DFT results

PBE0 predicts that GaP (gallium monophosphide) (in the unit cell of AlP) has a computed band gap of 3.01 eV. Experiment gives GaP (F-43m) a band gap of 2.25 eV (p-type).

BLYP gives a sheet of TaS₂ (tantalum disulphide) (remark: without LO-TO splitting) a highest zone-center phonon of 346 cm-1.

GGA-PBEsol predicts that ScPb₂TaO₆ (space group Pmm2) (+2% (001) biaxial strain, out-of-plane dimension fixed) has an energy relative to the unstrained cell of 10.86 meV/atom and a mean in-plane stress, positive in tension of 6.490 GPa.

RPBE+D3 predicts that AuIn₃ (space group I4/mmm) has a density of states within about 0.2 eV of the Fermi level of 0.412 states/eV per atom and a mean Fermi velocity of 12.78 10⁵ m/s.

LDA predicts that Bi4TeSe3 (space group R-3m) (+2% biaxial strain in the (0001) plane) has a volume of 28.2 Å³/atom.

r²SCAN predicts that cubic scandium sesquioxide (space group Ia3̄) (remark: doubtful) has a hole mass (harmonic mean over directions) of 1.729 m_e.

rigid-ion Morse (force field) gives orthorhombic-I zirconium(IV) oxide an energy relative to the fluorite structure of -5.64 meV/atom.

GGA-PBE predicts that Ca₂TiTaO₆ (space group I4/m) has a density of states within about 0.2 eV of the Fermi level of 0.262 states/eV per atom.

LDA predicts that CuMgS₂ (space group P6̄m2) has a density of states within about 0.4 eV of the Fermi level of 0.522 states/eV per atom and a largest spin moment on one atom of 0.000 μB.

r²SCAN predicts that Mg₄Sb₂BrCl (space group P2/m) (remark: doubtful: it includes the strain energy of another functional's geometry) has a formation energy of -0.96 eV/atom.

r2SCAN+D3(BJ) predicts that Ga₃N₂P (space group Amm2) has a density of 5.285 g/cm³, a mean distance to the nearest neighbour of 2.003 Å, a lattice constant a of 5.149 Å, a lattice constant b of 3.509 Å, a lattice constant c of 18.65 Å and a mean distance from the Ga site to its first shell of neighbours of 2.032 Å.

PBE+U gives Zn₂V₂Nb₂O₉ (space group P3̄c1) a volume of 11.8 Å³/atom.

PBE0@PBE predicts that InGaAl₂O₆ (space group R3) ((0001) biaxial strain, ε = +1%) has a computed band gap of 5.06 eV.

GGA-PBEsol predicts that Li2TaNbSe6 (space group R-3) has a density of 6.022 g/cm³, a mean distance to the nearest neighbour of 2.555 Å, a lattice constant a of 6.499 Å, a lattice constant c of 17.22 Å and a mean distance from the Se site to its 3 nearest neighbours of 2.567 Å.

GGA-PBEsol predicts that K₂TaNbO₆ (space group Pm) ((001) biaxial strain, ε = -3%) has a lattice constant a of 3.886 Å, a lattice constant b of 3.860 Å, a lattice constant c of 8.322 Å, a density of 5.960 g/cm³, a mean distance to the nearest neighbour of 2.069 Å and a shortest distance from K to its first shell of neighbours of 2.729 Å.

PET-OMat-S (machine-learned potential) predicts that CoNiAl₂ (space group P4/mmm) has a volume of 11.8 Å³/atom.

GFN1-xTB (tight binding) predicts that C (carbon) (space group Fd3̄m) (-1.5% (001) biaxial strain, out-of-plane dimension fixed) has an electron effective mass of 0.36 m_e. In the lab, unstrained C (diamond, Fd-3m) shows an electron mass of 0.386 m_e (single crystal, conductivity, time-resolved cyclotron resonance).

HSE06+D4 gives In₂GaAlO₆ (space group Cm) a computed band gap of 3.02 eV.

PBE+D3(BJ) gives SrPbAsBr (space group Pmm2) a formation energy of -0.82 eV/atom.

GGA-PBEsol predicts that Sr₃VMnO₈ (space group R3m) (+3% (0001) biaxial strain, out-of-plane dimension fixed) has an electron effective mass of 1.88 m_e.

GGA-PBEsol gives Hg₃S₂Se (space group I4̄m2) (in the unit cell of Cd₃S₂Se) (remark: doubtful) a shear modulus (Hill average) of 12.62 GPa, a Young's modulus (Hill average) of 35.58 GPa, an elastic constant C11 of 89.65 GPa, an elastic constant C12 of 46.54 GPa, an elastic constant C13 of 60.71 GPa and an elastic constant C33 of 74.10 GPa.

GW (G₀W₀@PBEsol) gives ZnSe (zinc monoselenide) (-4.5% (001) biaxial strain, out-of-plane dimension fixed) a computed band gap of 2.44 eV. When unstrained ZnSe (zincblende, F-43m) is measured, the band gap is 2.7 eV (298 K).

GGA-PBEsol gives GeZrCSn (space group P3m1) a density of 6.276 g/cm³, a mean distance to the nearest neighbour of 2.261 Å, a lattice constant a of 3.410 Å, a lattice constant c of 7.739 Å and a mean distance from the Zr site to its first shell of neighbours of 2.116 Å.

LDA gives Sr₂HfTaO₆ (space group I4/m) a density of states within about 0.2 eV of the Fermi level of 0.213 states/eV per atom.

r²SCAN predicts that Ge2SnC3 (space group P3m1) has a volume of 13.7 Å³/atom.

GGA-PBE gives a sheet of CdF₂ (cadmium difluoride) (+3% in-plane biaxial strain) (remark: doubtful) a hole mass (harmonic mean over directions) of 3.013 m_e.

r²SCAN predicts that SnGe₉ (space group Imm2) ((100) biaxial strain, ε = -3%) (remark: doubtful) has a density of states within about 0.2 eV of the Fermi level of 0.014 states/eV per atom.

HSE06 predicts that K₂CuBiCl₆ (space group Fm3̄m) has a computed band gap of 2.05 eV.

SevenNet-0 (machine-learned potential) gives NaAuC₂N₂ (space group R3̄) (remark: without LO-TO splitting) a highest zone-center phonon of 2182 cm-1.

GGA-PBEsol predicts that Mo₂N (dimolybdenum nitride) (space group R3̄m) ((0001) biaxial strain, ε = -2.25%) has a density of states within about 0.2 eV of the Fermi level of 0.555 states/eV per atom and a mean Fermi velocity of 4.148 10⁵ m/s.

GGA-PBEsol gives SnGeSi2O8 (space group Pm) (+1.5% biaxial strain in the (001) plane) a computed band gap of 2.12 eV.

r2SCAN+rVV10 predicts that IrNi₇Ge₂Si₆ (space group Pm) ((001) biaxial strain, ε = +2%) has a density of states within about 0.4 eV of the Fermi level of 0.282 states/eV per atom.